crystal	case	functional	remark	result
amorphous HfO<sub>2</sub> with 6.7 OH/nm²	reaction [C6H4FN]H* + Hf(NMe2)4 → [C6H4FN]Hf(NMe2)3* + HNMe2 (Hf(NMe2)4 = tetrakis(dimethylamido)hafnium) at a full inhibitor layer of FC6H4NH2 (bound by FC6H4NH2 + OH* → C6H5NF* + H2O; 3.3 per nm²), 1.19 nm² surface unit cell, gas-phase pressure of 10 Pa	transition-state theory on ωB97M-V//r²SCAN+rVV10	not checked against measurements; an unconfirmed saddle; one patch of a glass that a learned potential made; other bonds change too; with estimated vibrations	log10 of the surface reaction rate constant relative to the adsorbed state, k in s⁻¹, T = 250 °C -1.0
amorphous SiO<sub>2</sub> with 4.1 OH/nm²	reaction Mo(CO)6 → Mo(CO)5* + CO at a full inhibitor layer of (dimethylamino)dimethyl(octyl)silane (bound by SiMe2(nOct)(NMe2) + H* → SiC10H23* + C2H7N; 2.8 per nm²), less one molecule per cell,, 1.45 nm² surface unit cell, gas-phase pressure of 10 Pa	transition-state theory on ωB97M-V//r²SCAN+rVV10	not checked against measurements; one patch of a glass that a learned potential made; the reference layer relaxed to a lower form; the slab has a lower form; with estimated vibrations	Arrhenius activation energy of the reaction from the adsorbed state at 250 °C 1.47 eV; log10 of the surface reaction rate constant relative to the adsorbed state, k in s⁻¹, T = 250 °C -2.3; decadic logarithm of the reverse reaction rate constant, k in s⁻¹, at 250 °C 4.8; −k<sub>B</sub> d ln k<sub>des</sub>/d(1/T) of the gaseous product at 250 °C 0.08 eV; log10 k<sub>des</sub> (k<sub>des</sub> in s⁻¹) for the gaseous product at 250 °C 12.7; log10 of the fraction of impinging molecules that react at 250 °C -14.2
clean TiN(100) surface	reaction [C6H6N]* + TiI4 → I* + [C6H6N]TiI3* at a full inhibitor layer of aniline (bound by aniline → C6H6N* + ½ H2; 4.5 per nm²), less one molecule per cell,, 1.78 nm² supercell	rev-vdW-DF2//r²SCAN+rVV10	not checked against measurements; a product has no bond to the surface, and might desorb; other bonds change too	E(adsorbed products) − E(separated reactants) -0.52 eV
bare Cu(111)	reaction Ru(PhEt)(Et-chd) → C16H21Ru* + H* (by C-H scission; Ru(PhEt)(Et-chd) = (1-ethyl-1,4-cyclohexadiene)(ethylbenzene)ruthenium), 1.48 nm² cell, gas at 10 Pa	transition-state theory on optB88-vdW//r²SCAN+rVV10	r2SCAN+rVV10 missed its lab check on sticking probabilities; a lower path may exist; with estimated vibrations	log10 of the surface reaction rate constant relative to the adsorbed state, k in s⁻¹, T = 250 °C 0.2